{"compound": "GaTaO4", "space_group": "I41md", "method": "HSEsol", "formation energy [eV/atom]": -2.6}
{"compound": "Mg6B14O26(SO4)", "space_group": "R3", "method": "DFT-r2SCAN", "formation energy [eV/atom]": -2.6}